According to DFT-r2SCAN, Si3N4 (P31c) (α-Si3N4-type, shear plane (0001), shear direction [-12-10], stress-free in all other components) (remark: the indices depend on the axes' setting, which may be turned 180° about c from the usual one) has a strain normal to the plane (at 21% shear strain) of -1.4 %, a strain normal to the plane (at 24.5% shear strain) of -2.0 %, a strain normal to the plane (at 28% shear strain) of -2.8 %, a strain normal to the plane (at 29.8% shear strain) of -3.3 % and a strain normal to the plane (at 30.6% shear strain) of -3.8 %.

At the DFT-r2SCAN level, LiF (Fm-3m) (sheared along [11-2] on (111), cell otherwise free to relax) (remark: past the first instability in r2SCAN) shows a strain normal to the plane (at 21% shear strain) of 3.5 %, a strain normal to the plane (at 24.5% shear strain) of 4.6 %, a strain normal to the plane (at 28% shear strain) of 5.8 %, a strain normal to the plane (at 31.5% shear strain) of 7.0 %, a strain normal to the plane (at 35% shear strain) of 8.3 % and a strain normal to the plane (at 38.5% shear strain) of 9.5 %.

According to DFT-r2SCAN, NaCl (Fm-3m) (sheared along [11-2] on (111), cell otherwise free to relax) has a strain normal to the plane (at 21% shear strain) of 4.5 % and a strain normal to the plane (at 24.5% shear strain) of 5.8 %.